Simulation summary

## Ta3Ge in P42/n
OFR2 results
ρ: 15.03 g cm⁻³
DOS at the Fermi level: 0.52 per eV per atom
experiment: Ta3Ge (Fe3P type, I-4): density = 14.83 g/cm³ (X-ray density, X-ray powder diffraction)

## tetragonal MgGa2SnAs4 in I-42m, tetragonal
r²SCAN+rVV10 results
ρ: 4.87 g cm⁻³
formation energy with respect to competing phases: 24 meV atom⁻¹
atomisation energy per atom: 3.35 eV per atom

## orthorhombic TmCoC2 in Amm2, orthorhombic
DFT (r2SCAN) results
ρ: 9.17 g cm⁻³
formation energy with respect to competing phases: -63 meV atom⁻¹
DOS at the Fermi level: 0.36 per eV per atom

## NbRhGe in Pnma
DFT (r2SCAN) results
ρ: 9.65 g cm⁻³
formation energy with respect to competing phases: -109 meV atom⁻¹
atomisation energy per atom: 5.91 eV per atom
DOS at the Fermi level: 0.20 per eV per atom

## triclinic Na3LiWO5 in P-1, triclinic
DFT (r2SCAN) results
ρ: 4.98 g cm⁻³
formation energy with respect to competing phases: -2 meV atom⁻¹
atomisation energy per atom: 4.93 eV per atom

## tetragonal Nb4CoGe in P4/mcc, tetragonal
DFT (r2SCAN) results
ρ: 8.53 g cm⁻³
formation energy with respect to competing phases: 34 meV atom⁻¹
atomisation energy per atom: 5.97 eV per atom
DOS at the Fermi level: 0.81 per eV per atom

## CdFeO3 in Pnma
DFT (r2SCAN) results
ρ: 6.88 g cm⁻³
formation energy with respect to competing phases: 16 meV atom⁻¹
atomisation energy per atom: 4.20 eV per atom
DOS at the Fermi level: 0.08 per eV per atom

## Hf3As2 in Pnma
DFT (r2SCAN) results
ρ: 11.75 g cm⁻³
formation energy with respect to competing phases: -13 meV atom⁻¹
atomisation energy per atom: 5.99 eV per atom
DOS at the Fermi level: 0.40 per eV per atom